Computed values

crystal	symmetry	system	method	remark	result
monoclinic HfO₂(1̄11) hydroxylated to 2.3 bridged and 2.3 terminal OH groups/nm²	-	C atom (bonded to 2 N, and to Hf of the surface) of intact adsorbed 1,3-dimethylimidazol-2-ylidene, adsorption density 0.76 nm⁻²	r2SCAN+rVV10	-	bond length d(C-N) 1.37 Å; C(adsorbate)-Hf(surface) bond distance 2.49 Å; vertical position with respect to the top non-H surface atom prior to adsorption 0.9 Å
beta-Si3N4	P63/m	C on Si's site next to Mg on Si's site, charge -2, C1 symmetry	HSE06 at r2SCAN's lattice	further local modes may be missing	length of the shortest C–N bond at the defect center 1.318 Å
wurtzite AlN	P6₃mc	interstitial C atom (Cᵢ), C3v-symmetric defect, net charge +2	HSE06 at r2SCAN's lattice	-	C-N bond distance at the defect site 1.176 Å
amorphous SiO2 with 4.1 OH per nm²	-	C atom (in C12H31MoN4; bonded to N and 3 C; one of 2 alike) of reacted Mo(NtBu)2(NMe2)2 (turned into C12H31MoN4 (with H from the slab, on O)), coverage 0.34 per nm²	r2SCAN+rVV10	one small patch, and a learned potential made the glass; the surface is metastable, as it has a lower form; other products may be lower	bond length d(C-N) 1.46 Å; C-C bond distance 1.53 Å; vertical position with respect to the top non-H surface atom prior to adsorption 2.7 Å
Ru(0001) (clean surface)	-	C atom (in C6H6N; bonded to N and 2 C) of the adsorbed product of the step aniline → NHPh* + H* (aniline dissociates at a bond to H), adsorption density 0.99 nm⁻²	r2SCAN+rVV10	the product may have lower forms	bond length d(C-N) 1.36 Å; C-C bond distance 1.45 Å; vertical position with respect to the top non-H surface atom prior to adsorption 2.1 Å